Calculations on the reaction SiH2I2* → SiH2I* + I* on Si-terminated PtSi(011) (axes b < a < c) precovered with 6.3 I per nm² (1.58 nm² cell) with optB88-vdW//rev-vdW-DF2 (remark: not checked against measurements; the surface itself rearranges) yield a surface reaction energy ΔE, each adsorbate in its own cell of 0.98 eV.

Calculations on gaseous RhBrCl2 with ωB97X-D3(BJ) (remark: a ground state's spin is unsure) yield a μ_tot of 2.35 D.

Calculations on randomly distributed Al vacancies in cobalt aluminide [Pm-3m, cubic] (2.8 defects per 100 total sites or 6% of Al sites, initial moments parallel, no phonons, isotropic average, spin-up and spin-down conductivities summed) with LDA + Kubo-Greenwood on PBEsol geometries (remark: the extrapolation to zero broadening is over 20% unsure; spin mixing could raise it) yield an electrical resistivity in the T → 0 limit of 28.5 μΩ cm and a concentration-normalised residual resistivity of the defects of 10 μΩ cm per % of sites.

With r2SCAN ΔSCF, we obtain for an O atom (neighbours Ga at 2.04 Å (which has 5 O), Zn at 2.06 Å (4 O), In at 2.11 Å (4 O), In at 2.26 Å (6 O); 2.77 Å from the defect) at an O vacancy (charge +2; the missing O was bonded to 1 In, 1 Ga and 1 Zn; nearest metals In at 2.3 Å, Zn at 2.7 Å, Zn at 2.7 Å, Ga at 3.2 Å and Ga at 3.4 Å) in amorphous InGaZnO_x (In/Ga/Zn molar ratio 4/2/3) (remark: not checked against measurements; a learned potential made the glass; includes a lasting rearrangement of the glass; without the cell's charged background, about 0.2 eV higher per unit of positive charge) an EB(O 1s) − ⟨EB(O 1s, defect-free film)⟩ of 0.14 eV.

With hybrid DFT (HSE06), we obtain for N replacing O near the interface of an amorphous HfO2 layer on amorphous In3GaZn2O8 (0.5 Å into the amorphous In3GaZn2O8 from interface 1, at a site bonded to 1 Ga + 1 Hf + 1 Zn, Fermi level at the VBM of amorphous In3GaZn2O8, against N2 molecules and O2 molecules) (remark: one site in one model; includes a wider rearrangement of the stack; not converged with the cell's size; not checked against measurements) a defect formation energy E_f for q = +5 of -3.01 eV, a defect formation energy E_f for q = +3 of 0.49 eV and a defect formation energy E_f for q = +2 of 2.14 eV.

With HISS, we obtain for a rhodium atom occupying a gallium lattice site (RhGa) in gallium phosphide (net magnetization 0 μB (q = +2), 1 μB (q = +1)) (remark: such barriers missed their lab check, and real ones can be far lower) a classical h⁺ capture barrier (CCD curve crossing, q_initial = +1) of 0.03 eV and a nonradiative hole capture barrier in the Marcus approximation, charge state +1 before capture of 0.03 eV.

With r2SCAN+rVV10 + transition-state theory with a kT/h prefactor, we obtain for a silicon dangling bond back-bonded to three oxygen atoms near the interface of SiO2 with Si0.75Ge0.25(110) coherently strained to Si (4.3 Å into the amorphous SiO2 from interface 2, total charge 0, reaction: Si-Cl + H2O → Si-OH + HCl) (remark: one path at one site in one model; an end point may not be fully relaxed; not checked against measurements) a log10(kf/s⁻¹) with zero-point energy correction at 125 °C of 0.8, a log10(kf/s⁻¹) with zero-point energy correction at 400 °C of 6.0, a decadic logarithm of the ZPVE-corrected rate constant of the reverse reaction in s⁻¹ at 125 °C of 5.5 and a decadic logarithm of the ZPVE-corrected rate constant of the reverse reaction in s⁻¹ at 400 °C of 8.7.

Calculations on the reaction F* + H* → HF(g) (recombinative desorption) at the two atoms of one dimer (Si-F and Si-H) on otherwise chlorine-covered, 2×1-reconstructed (001) surface of silicon (simulation cell of area 2.36 nm²) with r2SCAN+rVV10 yield a ZPVE correction to the reaction energy to the separated products of -0.04 eV.

Calculations on the band of the Si-O stretch of OH bonded to Si (mixed with the motion of the slab's own bonds; bend of OH bonded to Si; the higher in wavenumber of 2 such; 2 modes per cell) at the reacting site after the step O-H* + SiMe3(OEt) → O-SiMe2(OEt)* + CH4 on (101) surface of α-cristobalite SiO2 with 4.9 Q³ silanols/nm² (simulation cell of 1.6 nm²) with DFT-PBEsol (remark: not checked against measurements; the product may have lower forms) yield an absolute IR intensity A per cell (E-field perpendicular to the surface) of 10 km/mol.

With DFT (r2SCAN), we obtain for an In atom (neighbours O at 2.06, 2.09, 2.11, 2.17 and 2.19 Å; nearest metal Ga at 3.17 Å; 4.07 Å from the defect) at an O vacancy with one H 4.0 Å away (charge 0; as H on metal; the missing O was bonded to 2 In and 2 Zn; the metals nearest to the vacant site are Ga at 1.8 Å, In at 2.0 Å, Zn at 2.1 Å, Zn at 2.8 Å and Zn at 3.3 Å) in amorphous In-Ga-Zn oxide (In:Ga:Zn = 1:1:2) (remark: not checked against measurements; a learned potential made the glass; this method's Ga and In couplings were 30 to 70% too small in two measured radicals; the isotropic part lacks core polarization; this form is never the stable one in HSE06) an a_iso(¹¹⁵In) of 61.4 MHz, a smallest-magnitude eigenvalue of the In-115 hyperfine matrix of 59.6 MHz, a second-strongest principal hyperfine coupling to the indium-115 nucleus of 59.7 MHz and a ¹¹⁵In HFCC (largest-magnitude principal component) of 64.9 MHz.

With harmonic transition-state theory on rev-vdW-DF2, we obtain for HfI2(ads) → HfI(ads) + I(ads) on HfN(100) with mixed Hf/N termination (remark: this method missed its lab check on barriers; the saddle has no imaginary mode on a rigid slab) a log10 of the forward rate constant in s⁻¹ at 200 °C of 3.5, a log10 of the forward rate constant in s⁻¹ at 300 °C of 5.1, a log10 of the forward rate constant in s⁻¹ at 400 °C of 6.2 and a log10 of the reverse rate coefficient in s⁻¹ per surface site at 300 °C, for unit coverages of the reacting species of 11.1.

With DFT (r2SCAN), we obtain for 3C-SiC (F-43m) with Ti on 3.12% of the Si sites (1.5×10²¹ cm⁻³) (periodic array of neutral dopants, at the undoped r2SCAN lattice, no spin-orbit coupling) (remark: the same calculation in HSE06 missed its lab check) a calculated ΔEg on doping (host-like band edges) of 0.110 eV.